At the r2SCAN on HSE06 geometries level, the Ti-O pair (Ti_Al–O_N) in wurtzite aluminium nitride (space group P6₃mc) (charge -1, spin 3/2, about C1 symmetry, nucleus: N with 4 Al at 1.85 to 1.91 Å, 3.51 Å from the atom with the most spin) shows an e²Qq/h (¹⁴N) of -0.20 MHz and a net unpaired spin inside the atomic Voronoi polyhedron of 0.086 electrons.

At the r2SCAN on HSE06 geometries level, the Fe-F pair (Fe_Ga–F_N) in hexagonal gallium mononitride (charge +2, spin 5/2, about Cs symmetry, nucleus: N with 1 Fe at 1.91 Å and 3 Ga at 1.95 to 1.97 Å, 1.91 Å from the atom with the most spin, mean of 2 alike) shows an e²Qq/h (¹⁴N) of -0.72 MHz and a net unpaired spin inside the atomic Voronoi polyhedron of 0.221 electrons.